Calculated properties

crystal & system & functional & remark & lower estimate of log10 of the relative uptake rate, W(110) vs. Si3N4, at T = 250 °C & upper bound of log_10(r_W(110)/r_Si3N4), r = uptake rate, at 250 °C \\
\hline
clean W(110) vs. a-Si3N4, σ(NH2) = 4.3 nm⁻², σ(NH) = 4.3 nm⁻² & initial uptake of triisobutylaluminium with no inhibitor, under 10 Pa of precursor & transition-state theory on r2SCAN+rVV10 (no better than guessing on published processes) & this method missed its lab check on sticking probabilities; first steps on ideal surfaces, not a film's selectivity; one patch of a glass that a learned potential made; the limits are for a further step that takes 1 s or no time; the slab has a lower form; this approach missed its lab check on selectivity; uptake on Si3N4 is rough; uptake on W(110) may be too high & 0.0 & 1.4 \\